Relaxed structures from a DFT study of interstitial Mn in Ga7AlAs8 (F-43m)

They can include metastable forms and reference structures, such as a clean host or a free molecule. Learned potentials proposed many of the starting structures, and made any amorphous part.

A periodic cell (Al4As32Ga28Mn, net moment 3 μB), relaxed in HSE06:
65
Lattice="0 11.3396 0 -11.3396 0 0 0 0 11.3396" pbc="T T T"
Ga -8.494 2.821 0.035
Ga -5.649 5.652 0.005
Ga -2.821 8.501 0.027
Ga -11.334 11.333 0
Ga -8.489 8.489 0.078
As -7.082 1.371 1.417
As -1.413 1.415 1.408
As -4.233 4.232 1.414
As -9.909 4.269 1.403
As -7.051 7.072 1.429
As -1.39 7.082 1.409
As -9.912 9.933 1.426
As -4.278 9.908 1.409
Ga -11.332 2.846 2.812
Ga -5.656 2.799 2.814
Ga -8.499 5.673 2.824
Ga -2.807 5.655 2.82
Ga -11.321 8.494 2.822
Ga -2.851 11.336 2.806
Ga -5.679 8.5 2.863
Ga -8.491 11.307 2.866
As -9.92 1.425 4.221
As -7.085 4.225 4.217
As -9.917 7.078 4.235
As -4.227 7.076 4.225
As -1.431 9.908 4.213
As -4.253 1.395 4.253
As -1.408 4.238 4.251
As -7.13 9.858 4.306
Al -0.071 0.059 5.583
Al -5.606 5.598 5.589
Ga -8.5 2.817 5.65
Ga -2.839 2.824 5.67
Ga -11.321 5.667 5.654
Ga -2.834 8.494 5.651
Ga -5.685 11.307 5.652
Ga -8.573 8.434 5.756
As -7.056 1.43 7.066
As -1.418 1.424 7.076
As -9.905 4.233 7.062
As -4.235 4.248 7.078
As -6.903 6.96 7.101
As -1.413 7.086 7.054
As -4.227 9.931 7.067
As -10.027 10.118 7.074
Mn -8.636 8.375 8.285
Ga -0.05 8.54 8.448
Ga -8.527 0.106 8.487
Ga -11.321 2.825 8.486
Ga -5.645 2.833 8.499
Ga -8.445 5.568 8.483
Ga -2.821 5.674 8.486
Ga -5.55 8.461 8.495
Ga -2.81 11.332 8.499
As -4.243 1.398 9.906
As -7.062 4.214 9.95
As -1.409 4.242 9.893
As -9.889 7.073 9.942
As -7.094 9.899 9.884
As -1.415 9.914 9.934
As -9.923 1.441 9.955
As -4.208 7.067 9.957
Ga -2.827 2.822 11.322
Al -0.016 5.642 11.331
Al -5.662 11.332 11.32

A periodic cell (Al4As32Ga28Mn, charge -1, net moment 2 μB), relaxed in HSE06 with forces of up to 0.11 eV/Å left:
65
Lattice="0 11.3396 0 -11.3396 0 0 0 0 11.3396" pbc="T T T"
Ga -0.002 0.003 0.004
Ga -5.689 5.66 0.008
Al -5.696 11.331 0.013
As -9.915 4.264 1.218
As -7.123 1.423 1.441
As -1.398 1.429 1.433
As -4.226 4.244 1.372
As -7.126 7.03 1.444
As -1.449 7.089 1.428
As -9.931 9.873 1.367
As -4.277 9.915 1.42
Ga -5.573 2.821 2.821
Ga -2.878 5.665 2.844
Ga -5.675 8.451 2.826
Ga -0.014 8.514 2.835
Ga -8.508 11.199 2.823
Ga -2.821 11.312 2.822
Ga -0.006 2.875 2.874
Ga -8.582 5.635 2.895
Mn -8.89 3.112 3.23
As -4.222 1.379 4.242
As -6.901 4.265 4.238
As -1.451 4.278 4.242
As -7.049 9.876 4.246
As -9.942 1.165 4.256
As -9.949 7.121 4.263
As -4.275 7.071 4.27
As -1.441 9.894 4.258
Ga -2.84 2.836 5.65
Ga -5.682 0.003 5.658
Ga -8.557 2.868 5.678
Al -5.661 5.683 5.727
Ga -0.007 5.669 5.661
Ga -8.515 8.512 5.665
Ga -2.855 8.486 5.669
Al -0.055 11.274 5.714
As -7.111 1.425 7.059
As -1.434 1.418 7.089
As -4.246 4.235 7.083
As -9.93 4.278 7.11
As -7.112 7.091 7.106
As -1.433 7.08 7.092
As -9.936 9.892 7.096
As -4.265 9.921 7.081
Ga -11.337 2.836 8.499
Ga -5.665 2.809 8.474
Ga -2.853 5.649 8.508
Ga -8.526 5.665 8.534
Ga -5.678 8.51 8.515
Ga -0.011 8.487 8.514
Ga -8.506 11.312 8.479
Ga -2.854 11.332 8.512
As -9.929 1.379 9.88
As -4.273 1.402 9.933
As -7.052 4.245 9.884
As -1.429 4.237 9.904
As -9.953 7.07 9.932
As -4.266 7.078 9.925
As -7.105 9.914 9.934
As -1.422 9.922 9.924
Ga -8.501 2.819 11.226
Ga -2.816 2.808 11.325
Al -0.07 5.68 11.319
Ga -8.509 8.449 11.333
Ga -2.856 8.511 11.336

A periodic cell (Al4As32Ga28Mn, charge +5), relaxed in HSE06 with forces of up to 0.19 eV/Å left:
65
Lattice="0 11.3396 0 -11.3396 0 0 0 0 11.3396" pbc="T T T"
Al -5.587 0.041 0.044
Ga -2.828 2.836 0.001
Al -0.035 5.612 0.028
Ga -5.669 5.657 0.002
Ga -8.483 8.517 0.099
As -7.096 1.397 1.405
As -1.409 1.4 1.415
As -9.903 4.223 1.417
As -4.244 4.238 1.415
As -7.063 7.056 1.432
As -1.406 7.07 1.413
As -9.932 9.921 1.429
As -4.234 9.883 1.416
Ga -8.505 0.002 2.819
Ga -2.829 0.003 2.814
Ga -5.655 2.838 2.818
Ga 0.001 2.826 2.821
Ga -8.513 5.663 2.814
Ga -2.824 5.653 2.82
Ga -5.662 8.498 2.821
Ga -0.011 8.494 2.811
As -4.238 1.406 4.238
As -1.407 4.224 4.244
As -9.948 7.047 4.229
As -4.236 7.082 4.242
As -7.056 9.93 4.234
As -1.407 9.898 4.237
As -9.9 1.398 4.254
As -7.104 4.245 4.253
Ga -8.504 8.493 5.525
Ga -5.66 0.017 5.635
Al -0.048 0.04 5.605
Ga -8.51 2.833 5.649
Ga -2.827 2.828 5.644
Al -5.574 5.596 5.598
Ga -0.011 5.653 5.648
Ga -2.822 8.501 5.635
As -4.208 9.943 7.048
As -7.057 1.416 7.066
As -1.405 1.409 7.09
As -9.939 4.215 7.08
As -4.235 4.228 7.103
As -1.436 7.04 7.064
As -7.097 7.112 7.109
As -9.931 9.884 7.092
Ga -2.827 0.024 8.491
Ga -8.498 0.1 8.486
Ga -5.667 2.833 8.491
Ga -0.013 2.827 8.502
Ga -8.474 5.553 8.456
Ga -2.825 5.644 8.5
Mn -8.504 8.46 8.508
Ga -5.483 8.505 8.489
Ga -0.126 8.515 8.465
As -9.939 1.401 9.928
As -4.239 1.41 9.915
As -7.066 4.222 9.944
As -1.409 4.232 9.918
As -4.226 7.04 9.943
As -9.923 7.097 9.924
As -7.087 9.883 9.881
As -1.433 9.919 9.939
Ga -8.513 2.826 11.324
Ga -2.825 8.486 11.335
Ga -0.009 11.338 11.336

A periodic cell (Al4As32Ga28Mn, charge -1, net moment 4 μB), relaxed in HSE06 with forces of up to 0.12 eV/Å left:
65
Lattice="0 11.3396 0 -11.3396 0 0 0 0 11.3396" pbc="T T T"
Ga -0.018 0.011 0.006
Ga -2.836 2.847 0.011
Al -0.004 5.638 0.019
Al -5.601 0.051 0.06
Ga -8.51 8.549 0.097
As -7.087 1.426 1.405
As -1.42 1.429 1.422
As -9.9 4.248 1.412
As -4.261 4.251 1.421
As -7.069 7.098 1.416
As -1.416 7.085 1.389
As -9.964 9.947 1.449
As -4.227 9.914 1.427
Ga -8.512 0.016 2.828
Ga -11.336 2.83 2.837
Ga -5.685 2.818 2.837
Ga -8.497 5.678 2.829
Ga -2.828 5.66 2.818
Ga -5.665 8.495 2.841
Ga -0.052 8.504 2.837
Ga -2.826 0.002 2.854
As -7.089 4.244 4.232
As -1.413 4.249 4.239
As -9.961 7.08 4.213
As -4.231 7.081 4.231
As -7.073 9.947 4.221
As -9.916 1.421 4.257
As -4.26 1.405 4.257
As -1.431 9.918 4.286
Al -5.591 5.582 5.596
Ga -8.492 8.469 5.553
Al -11.335 0.001 5.661
Ga -8.512 2.846 5.67
Ga -2.821 2.81 5.656
Ga -0.013 5.664 5.664
Ga -2.882 8.504 5.695
Ga -5.67 11.318 5.691
As -7.076 6.97 6.878
As -7.078 1.436 7.069
As -1.422 1.385 7.082
As -9.942 4.25 7.077
As -4.222 4.231 7.089
As -1.433 7.088 7.063
As -9.897 9.91 7.089
As -4.318 9.875 7.134
Ga -8.505 0.097 8.54
Ga -5.665 2.822 8.507
Ga -0.04 2.839 8.494
Ga -8.465 5.621 8.462
Ga -2.835 5.677 8.507
Ga -0.091 8.51 8.511
Ga -2.879 11.32 8.497
Mn -8.327 8.381 8.608
Ga -5.788 8.422 8.559
As -4.235 1.433 9.922
As -9.964 1.454 9.924
As -7.06 4.253 9.903
As -1.42 4.267 9.919
As -9.952 7.112 9.93
As -4.251 7.085 9.915
As -1.439 9.955 9.921
As -7.11 10.084 10.043
Ga -8.494 2.839 11.317
Ga -5.665 5.671 11.335
Ga -2.836 8.498 11.322

A periodic cell (Al4As32Ga28Mn, charge +5, net moment 4 μB), relaxed in HSE06:
65
Lattice="0 11.3396 0 -11.3396 0 0 0 0 11.3396" pbc="T T T"
Ga -0.001 0.011 0.008
Ga -8.504 2.837 0.011
Ga -2.829 2.84 0.002
Ga -5.658 5.668 0.008
Ga -2.832 8.505 0.011
Al -5.608 0.061 0.065
Al -0.063 5.606 0.064
Ga -8.497 8.511 0.097
As -7.1 1.42 1.425
As -1.428 1.41 1.419
As -9.924 4.234 1.425
As -4.259 4.24 1.418
As -7.081 7.062 1.437
As -1.436 7.084 1.425
As -9.947 9.927 1.437
As -4.25 9.908 1.425
Ga -8.5 0.02 2.831
Ga -2.829 0.005 2.83
Ga -11.338 2.839 2.835
Ga -5.663 2.84 2.831
Ga -8.505 5.662 2.832
Ga -2.831 5.67 2.835
Ga -5.649 8.508 2.832
Ga -0.008 8.504 2.832
As -9.924 1.415 4.247
As -4.253 1.415 4.244
As -7.103 4.236 4.24
As -1.429 4.24 4.249
As -9.95 7.059 4.235
As -4.254 7.084 4.247
As -7.074 9.936 4.232
As -1.432 9.906 4.24
Al -0.066 0.061 5.603
Al -5.608 5.603 5.602
Ga -8.501 8.507 5.555
Ga -5.648 0.02 5.659
Ga -8.501 2.843 5.656
Ga -2.829 2.841 5.665
Ga -0.004 5.665 5.664
Ga -2.826 8.508 5.656
As -7.054 7.038 7.047
As -9.97 9.954 7.046
As -7.075 1.429 7.067
As -1.431 1.418 7.095
As -9.948 4.224 7.072
As -4.251 4.239 7.095
As -1.445 7.061 7.071
As -4.239 9.934 7.067
Ga -2.826 0.019 8.508
Ga -8.501 0.105 8.501
Ga -5.651 2.843 8.506
Ga -0.005 2.838 8.507
Ga -8.499 5.574 8.5
Ga -2.831 5.665 8.508
Mn -8.507 8.501 8.496
Ga -5.564 8.508 8.501
Ga -0.094 8.51 8.5
As -9.947 1.423 9.941
As -4.256 1.415 9.916
As -7.082 4.225 9.94
As -1.434 4.234 9.913
As -4.246 7.062 9.941
As -1.444 9.926 9.94
As -9.973 7.035 9.966
As -7.054 9.954 9.963

A periodic cell (Al4As32Ga28Mn, charge +2, net moment 5 μB), relaxed in DD-RSH-CAM:
65
Lattice="0 11.3396 0 -11.3396 0 0 0 0 11.3396" pbc="T T T"
Al -5.662 0.005 0.017
Al -11.329 5.672 0.017
As -7.089 1.413 1.41
As -1.391 1.416 1.433
As -9.92 4.245 1.409
As -4.185 4.205 1.367
As -7.129 7.148 1.367
As -1.387 7.116 1.403
As -9.918 9.943 1.433
As -4.218 9.947 1.403
Ga -8.494 0.009 2.845
Ga -2.821 0.014 2.84
Ga -5.651 2.747 2.843
Ga -11.324 2.84 2.844
Ga -8.587 5.682 2.843
Mn -5.655 5.678 2.826
Ga -2.722 5.681 2.84
Ga -11.319 8.512 2.841
Ga -5.653 8.611 2.839
As -1.387 9.946 4.24
As -9.933 1.402 4.256
As -4.225 1.409 4.282
As -7.127 4.208 4.319
As -1.394 4.241 4.276
As -9.924 7.11 4.282
As -4.203 7.131 4.325
As -7.092 9.94 4.276
Al -11.334 0 5.69
Ga -5.661 0.005 5.678
Ga -2.815 2.833 5.688
Ga -11.329 5.673 5.678
Ga -8.5 8.519 5.689
Ga -8.579 2.756 5.76
Al -5.666 5.668 5.77
Ga -2.737 8.596 5.752
As -7.061 1.414 7.11
As -1.398 1.419 7.094
As -4.229 4.246 7.103
As -9.921 4.273 7.109
As -7.087 7.105 7.102
As -1.391 7.084 7.105
As -9.915 9.936 7.094
As -4.249 9.942 7.104
Ga -8.501 0.007 8.512
Ga -2.817 0.012 8.512
Ga -11.327 2.833 8.511
Ga -5.653 2.841 8.515
Ga -8.493 5.681 8.514
Ga -2.823 5.677 8.506
Ga -11.322 8.517 8.512
Ga -5.657 8.512 8.505
As -9.913 1.421 9.926
As -4.26 1.403 9.929
As -7.093 4.242 9.916
As -1.384 4.284 9.915
As -9.931 7.073 9.929
As -4.217 7.118 9.911
As -7.051 9.949 9.915
As -1.398 9.936 9.92
Ga -5.653 5.68 11.238
Ga -11.326 0.007 11.338
Ga -8.501 2.832 11.338
Ga -2.734 2.762 11.252
Ga -2.809 8.525 11.333
Ga -8.572 8.599 11.252

A periodic cell (Al4As32Ga28Mn, charge +1, net moment 4 μB), relaxed in DD-RSH-CAM with forces of up to 0.15 eV/Å left:
65
Lattice="0 11.3396 0 -11.3396 0 0 0 0 11.3396" pbc="T T T"
Ga -8.501 2.815 0.046
Ga -5.652 5.644 0.016
Al -0.031 5.619 0.006
Ga -8.494 8.495 0.04
Ga -2.834 8.49 0.046
Ga -0.005 11.337 0.018
As -7.073 1.374 1.411
As -1.419 1.421 1.421
As -4.231 4.233 1.422
As -9.918 4.262 1.407
As -7.069 7.071 1.416
As -1.389 7.071 1.407
As -9.917 9.92 1.416
As -4.277 9.916 1.41
Ga -11.335 2.845 2.828
Ga -5.653 2.799 2.816
Ga -8.501 5.665 2.818
Ga -2.805 5.654 2.829
Ga -11.326 8.49 2.818
Ga -5.676 8.498 2.842
Ga -8.493 11.316 2.842
Ga -2.851 11.336 2.815
As -9.911 1.418 4.228
As -7.081 4.231 4.213
As -9.935 7.057 4.219
As -4.234 7.078 4.226
As -1.421 9.909 4.215
As -4.251 1.398 4.255
As -1.41 4.239 4.262
As -7.096 9.895 4.266
Al -0.077 0.069 5.573
Ga -8.493 2.828 5.645
Al -5.581 5.574 5.574
Ga -8.539 8.452 5.62
Ga -2.823 8.495 5.645
Ga -2.834 2.816 5.676
Ga -11.328 5.663 5.668
Ga -5.674 11.317 5.662
As -7.066 1.431 7.066
As -1.41 1.418 7.074
As -9.906 4.234 7.072
As -4.232 4.24 7.074
As -6.876 6.927 7.096
As -1.415 7.085 7.073
As -4.22 9.925 7.065
As -10.064 10.114 7.096
Mn -8.533 8.457 8.202
Ga -2.821 0.003 8.494
Ga -8.541 0.14 8.51
Ga -11.328 2.825 8.489
Ga -5.647 2.83 8.495
Ga -8.434 5.538 8.512
Ga -2.825 5.662 8.489
Ga -5.51 8.449 8.509
Ga -0.112 8.557 8.513
As -4.252 1.398 9.908
As -1.414 4.237 9.898
As -9.936 7.054 9.916
As -7.074 9.916 9.881
As -9.944 1.451 9.972
As -7.056 4.192 9.97
As -4.199 7.048 9.972
As -1.458 9.936 9.97
Al -5.647 0.003 11.333
Ga -2.832 2.821 11.325

A periodic cell (Al4As32Ga28Mn, net moment 3 μB), relaxed in DD-RSH-CAM with forces of up to 0.11 eV/Å left:
65
Lattice="0 11.3396 0 -11.3396 0 0 0 0 11.3396" pbc="T T T"
Ga -11.337 0.001 0
Al -5.648 0.004 0.016
Ga -8.499 2.815 0.032
Al -0.031 5.621 0.016
Ga -5.647 5.65 -0.001
Ga -2.834 8.49 0.032
Ga -8.51 8.479 0.087
As -7.082 1.376 1.416
As -1.413 1.417 1.409
As -4.233 4.235 1.411
As -9.914 4.261 1.406
As -7.053 7.071 1.418
As -1.39 7.077 1.409
As -9.917 9.937 1.42
As -4.275 9.908 1.414
Ga -11.336 2.837 2.822
Ga -5.66 2.806 2.814
Ga -8.49 5.662 2.814
Ga -2.814 5.651 2.824
Ga -11.328 8.501 2.815
Ga -2.844 11.329 2.811
Ga -5.676 8.487 2.854
Ga -8.501 11.314 2.857
As -9.921 1.418 4.229
As -4.25 1.398 4.243
As -7.078 4.233 4.225
As -9.928 7.062 4.208
As -4.233 7.07 4.228
As -1.421 9.913 4.225
As -1.413 4.236 4.255
As -7.111 9.877 4.279
Al -0.075 0.063 5.593
Ga -8.503 2.813 5.649
Al -5.59 5.58 5.594
Ga -2.837 8.486 5.65
Ga -2.84 2.813 5.677
Ga -11.323 5.666 5.654
Ga -8.556 8.434 5.663
Ga -5.676 11.316 5.651
As -7.051 1.437 7.058
As -1.41 1.418 7.08
As -9.904 4.235 7.055
As -4.232 4.245 7.08
As -6.9 6.965 7.07
As -1.413 7.085 7.054
As -4.215 9.939 7.056
As -10.025 10.092 7.065
Mn -8.542 8.455 8.338
Ga -2.826 0.003 8.5
Ga -8.522 0.126 8.485
Ga -11.323 2.83 8.485
Ga -5.646 2.827 8.5
Ga -8.455 5.549 8.489
Ga -2.818 5.668 8.486
Ga -5.525 8.469 8.486
Ga -0.102 8.538 8.487
As -9.929 1.441 9.945
As -4.254 1.398 9.914
As -7.06 4.207 9.948
As -1.407 4.242 9.9
As -9.935 7.055 9.936
As -4.21 7.062 9.945
As -7.064 9.925 9.912
As -1.443 9.931 9.947
Ga -2.834 2.815 11.326

A periodic cell (Al4As32Ga28Mn, charge -1, net moment 2 μB), relaxed in DD-RSH-CAM with forces of up to 0.16 eV/Å left:
65
Lattice="0 11.3396 0 -11.3396 0 0 0 0 11.3396" pbc="T T T"
Ga -5.689 5.654 0.002
Ga -8.514 8.485 0.001
Ga -2.861 8.479 0.011
As -10.011 4.313 1.337
As -7.032 1.331 1.36
As -1.445 1.398 1.397
As -4.26 4.247 1.41
As -7.102 7.07 1.418
As -1.431 7.071 1.417
As -9.943 9.897 1.396
As -4.271 9.909 1.41
Ga -0.101 2.837 2.826
Mn -8.497 2.864 2.807
Ga -2.867 5.663 2.842
Ga -5.688 8.482 2.835
Ga -0.015 8.488 2.831
Ga -8.529 11.239 2.847
Ga -2.859 11.322 2.83
Ga -5.6 2.794 2.86
Ga -8.56 5.725 2.873
As -4.262 7.091 4.25
As -1.417 9.927 4.241
As -9.957 1.407 4.277
As -4.244 1.382 4.275
As -7.005 4.31 4.315
As -1.449 4.263 4.26
As -9.959 7.097 4.279
As -7.083 9.893 4.266
Ga -8.5 2.845 5.748
Ga -2.858 2.825 5.677
Al -5.625 5.716 5.728
Ga -0.024 5.664 5.68
Ga -8.517 8.484 5.681
Ga -2.842 8.499 5.668
Ga -5.678 11.319 5.679
Al -0.043 11.299 5.704
As -7.081 1.401 7.101
As -1.423 1.413 7.081
As -4.269 4.246 7.093
As -9.935 4.266 7.101
As -7.096 7.069 7.092
As -1.438 7.083 7.095
As -9.924 9.924 7.079
As -4.259 9.905 7.092
Ga -5.683 2.819 8.521
Ga -0.013 2.827 8.507
Ga -8.521 5.662 8.527
Ga -2.859 5.652 8.517
Ga -5.687 8.484 8.513
Ga -0.014 8.497 8.503
Ga -8.512 11.322 8.514
Ga -2.849 11.324 8.508
As -9.959 1.379 9.898
As -4.259 1.406 9.918
As -7.103 4.237 9.928
As -1.427 4.247 9.923
As -9.93 7.092 9.919
As -4.269 7.073 9.926
As -7.086 9.913 9.927
As -1.439 9.901 9.921
Ga -8.562 2.788 11.271
Ga -2.858 2.821 11.333
Al -0.067 5.719 11.283
Al -5.633 11.281 11.296
Ga -0.024 11.318 11.333

A periodic cell (Al4As32Ga28Mn, charge +5), relaxed in DD-RSH-CAM with forces of up to 0.17 eV/Å left:
65
Lattice="0 11.3396 0 -11.3396 0 0 0 0 11.3396" pbc="T T T"
Al -5.6 0.027 0.036
Al -0.041 5.606 0.039
Ga -5.663 5.666 0.008
Ga -2.82 8.497 0.008
Ga -8.482 8.515 0.094
As -7.09 1.393 1.398
As -1.415 1.397 1.412
As -9.908 4.223 1.409
As -4.245 4.23 1.415
As -7.06 7.056 1.432
As -1.407 7.062 1.408
As -9.932 9.917 1.427
As -4.235 9.899 1.409
Ga -8.502 0.014 2.82
Ga -2.831 0.002 2.822
Ga -11.333 2.831 2.824
Ga -5.661 2.837 2.82
Ga -8.511 5.669 2.814
Ga -2.827 5.665 2.827
Ga -5.651 8.508 2.82
Ga -0.015 8.501 2.814
As -9.909 1.396 4.249
As -4.243 1.411 4.239
As -7.11 4.242 4.249
As -1.416 4.219 4.238
As -9.955 7.047 4.222
As -4.244 7.08 4.245
As -7.05 9.935 4.221
As -1.413 9.904 4.231
Ga -8.5 8.5 5.503
Al -0.041 0.028 5.6
Al -5.577 5.588 5.582
Ga -2.818 8.509 5.645
Ga -5.659 0.027 5.65
Ga -8.507 2.833 5.658
Ga -2.825 2.832 5.658
Ga -0.011 5.657 5.654
As -4.216 9.937 7.046
As -7.063 1.416 7.064
As -1.401 1.395 7.086
As -9.945 4.209 7.07
As -4.247 4.237 7.106
As -1.434 7.045 7.059
As -7.083 7.091 7.083
As -9.937 9.914 7.063
Ga -2.824 0.022 8.499
Ga -8.498 0.085 8.489
Ga -5.665 2.834 8.499
Ga -0.005 2.826 8.509
Ga -8.483 5.545 8.471
Ga -2.819 5.66 8.509
Mn -8.486 8.42 8.482
Ga -5.497 8.504 8.494
Ga -0.101 8.512 8.472
As -9.933 1.402 9.927
As -4.246 1.401 9.914
As -7.065 4.218 9.942
As -1.41 4.228 9.913
As -4.226 7.049 9.947
As -7.068 9.918 9.917
As -1.429 9.913 9.931
As -9.948 7.066 9.955
Ga 0 0.006 11.337
Ga -8.508 2.827 11.332
Ga -2.827 2.837 11.336

A periodic cell (Al4As32Ga28Mn, charge -1, net moment 4 μB), relaxed in DD-RSH-CAM with forces of up to 0.11 eV/Å left:
65
Lattice="0 11.3396 0 -11.3396 0 0 0 0 11.3396" pbc="T T T"
Ga -0.01 0.014 0.004
Ga -2.837 2.843 0.008
Al -0.026 5.635 0.031
Al -5.611 0.072 0.085
Ga -8.505 8.543 0.108
As -7.093 1.428 1.416
As -1.419 1.428 1.418
As -4.265 4.247 1.42
As -9.913 4.257 1.41
As -7.059 7.099 1.416
As -1.417 7.085 1.396
As -4.24 9.921 1.423
As -9.957 9.945 1.45
Ga -8.517 0.01 2.838
Ga -5.691 2.817 2.848
Ga -0.001 2.824 2.841
Ga -8.494 5.68 2.822
Ga -2.836 5.656 2.824
Ga -5.663 8.491 2.849
Ga -0.044 8.502 2.842
Ga -2.826 11.334 2.848
As -7.094 4.25 4.235
As -1.418 4.246 4.24
As -9.949 7.078 4.214
As -4.239 7.075 4.238
As -7.07 9.946 4.222
As -9.931 1.407 4.258
As -4.249 1.41 4.256
As -1.431 9.917 4.282
Ga -8.495 8.476 5.546
Al -5.609 5.574 5.591
Al -0.041 0.013 5.653
Ga -8.517 2.829 5.655
Ga -2.826 2.816 5.673
Ga -0.009 5.664 5.652
Ga -2.877 8.494 5.688
Ga -5.663 11.325 5.679
As -7.07 6.964 6.902
As -7.07 1.444 7.058
As -1.43 1.385 7.089
As -9.956 4.218 7.059
As -4.238 4.242 7.086
As -1.428 7.086 7.053
As -9.934 9.943 7.067
As -4.295 9.887 7.119
Ga -8.498 0.127 8.531
Ga -5.663 2.816 8.513
Ga -0.044 2.827 8.503
Ga -8.501 5.554 8.461
Ga -2.824 5.673 8.494
Mn -8.356 8.464 8.532
Ga -0.105 8.488 8.52
Ga -2.876 11.317 8.511
Ga -5.688 8.439 8.566
As -4.239 1.426 9.929
As -9.953 1.456 9.931
As -7.058 4.248 9.908
As -1.417 4.272 9.92
As -9.94 7.069 9.935
As -4.215 7.076 9.931
As -1.43 9.953 9.922
As -7.078 10.104 10.039
Ga -8.495 2.843 11.329
Ga -5.66 5.675 11.33
Ga -2.825 8.511 11.335

A periodic cell (Al4As32Ga28Mn, charge +5, net moment 4 μB), relaxed in DD-RSH-CAM with forces of up to 0.12 eV/Å left:
65
Lattice="0 11.3396 0 -11.3396 0 0 0 0 11.3396" pbc="T T T"
Ga -0.002 0.011 0.008
Ga -8.504 2.836 0.01
Ga -2.829 2.839 0.003
Ga -5.658 5.668 0.008
Ga -2.833 8.505 0.01
Al -5.602 0.067 0.073
Al -0.071 5.598 0.072
Ga -8.497 8.512 0.1
As -7.098 1.42 1.424
As -1.428 1.41 1.419
As -9.925 4.234 1.425
As -4.258 4.24 1.418
As -7.081 7.061 1.438
As -1.435 7.083 1.424
As -9.948 9.928 1.438
As -4.25 9.911 1.424
Ga -8.5 0.02 2.831
Ga -2.829 0.006 2.831
Ga -5.662 2.84 2.831
Ga 0.001 2.838 2.835
Ga -8.505 5.662 2.833
Ga -2.831 5.669 2.835
Ga -5.649 8.508 2.832
Ga -0.008 8.504 2.832
As -9.926 1.413 4.248
As -4.253 1.415 4.244
As -7.1 4.237 4.24
As -1.43 4.24 4.249
As -9.951 7.058 4.234
As -4.256 7.082 4.248
As -7.073 9.936 4.231
As -1.431 9.909 4.24
Al -0.073 0.067 5.598
Al -5.603 5.596 5.597
Ga -8.502 8.507 5.554
Ga -5.648 0.02 5.659
Ga -8.5 2.843 5.655
Ga -2.829 2.841 5.665
Ga -0.004 5.665 5.663
Ga -2.826 8.508 5.655
As -7.039 7.024 7.031
As -9.984 9.97 7.031
As -7.074 1.431 7.066
As -1.431 1.418 7.091
As -9.95 4.223 7.071
As -4.251 4.239 7.092
As -1.446 7.059 7.07
As -4.238 9.935 7.066
Ga -2.826 0.019 8.507
Ga -8.501 0.107 8.501
Ga -5.65 2.843 8.506
Ga -0.005 2.837 8.507
Ga -8.499 5.571 8.499
Ga -2.832 5.664 8.507
Mn -8.507 8.501 8.498
Ga -5.562 8.508 8.501
Ga -0.097 8.51 8.499
As -9.948 1.423 9.941
As -4.257 1.413 9.919
As -7.081 4.223 9.941
As -1.433 4.236 9.915
As -4.245 7.061 9.941
As -1.445 9.927 9.941
As -9.988 7.02 9.98
As -7.038 9.971 9.977

A periodic cell (Al4As32Ga28Mn, charge +2, net moment 5 μB), relaxed in HSE06:
65
Lattice="0 11.3396 0 -11.3396 0 0 0 0 11.3396" pbc="T T T"
Al -5.657 0.003 0.015
Ga -0.003 0.005 0.016
Ga -8.497 2.84 0.016
Ga -2.83 2.831 0.012
Ga -5.666 5.677 0.012
Al -0.001 5.671 0.018
Ga -8.5 8.512 0.004
Ga -2.828 8.52 0.009
As -7.084 1.416 1.42
As -1.407 1.428 1.432
As -9.928 4.247 1.416
As -4.233 4.276 1.418
As -7.063 7.118 1.414
As -1.422 7.09 1.419
As -9.896 9.944 1.418
As -4.238 9.934 1.426
Ga -8.496 0.017 2.848
Ga -2.827 0.011 2.839
Ga -11.332 2.837 2.845
Ga -5.589 2.777 2.774
Ga -8.497 5.685 2.751
Ga -2.826 5.683 2.847
Ga -5.644 8.518 2.838
Ga -0.067 8.594 2.766
As -7.041 4.231 4.234
As -9.96 7.137 4.225
As -7.057 9.946 4.24
As -9.938 1.403 4.261
As -4.24 1.414 4.275
As -1.427 4.242 4.251
As -4.233 7.106 4.255
As -1.42 9.94 4.271
Ga -5.667 0.011 5.683
Al 0 0 5.691
Ga -8.503 2.751 5.683
Ga -2.83 2.839 5.685
Mn -8.517 5.68 5.688
Al -5.572 5.674 5.684
Ga -0.089 5.673 5.683
Ga -2.825 8.511 5.679
Ga -8.49 8.611 5.674
As -7.071 1.414 7.119
As -1.425 1.413 7.092
As -4.229 4.246 7.114
As -7.037 7.128 7.131
As -1.422 7.107 7.117
As -9.927 9.938 7.112
As -4.233 9.943 7.082
As -9.967 4.208 7.154
Ga -8.501 0.006 8.52
Ga -2.831 0.008 8.528
Ga -5.65 2.835 8.523
Ga -2.83 5.677 8.52
Ga -11.334 8.516 8.525
Ga -0.076 2.758 8.601
Ga -8.497 5.676 8.611
Ga -5.585 8.59 8.586
As -4.25 1.419 9.942
As -7.066 4.241 9.947
As -1.423 4.268 9.946
As -4.24 7.084 9.946
As -7.087 9.94 9.942
As -1.409 9.929 9.933
As -9.906 1.41 9.952
As -9.937 7.096 9.954
